Ba5In4S7Te4 (Imm2, No. 44) by PBEsol → longest In bond length in the first coordination shell 2.790 Å
HfZrGe2O8 (I-4), -1% biaxial strain in the (001) plane by r²SCAN (remark: doubtful) → CBM effective mass 1.06 mₑ
ordered Ba0.5Ca0.5SnO3 (P4/mmm, No. 123) by HSE06@PBE → calculated band gap 3.0 eV
CuPt-ordered GaAs0.5Sb0.5 (R3m, No. 160) by PBE → near-Fermi-level density of states (DOS, window half-width ≈ 0.4 eV) 0.060 states/eV per atom